Calculated properties

| Formula | Space group | Method | Average volume per atom [Å^3/atom] |
|---|---|---|---|
| NaC2O2 | Immm | HSE06 | 13.0 |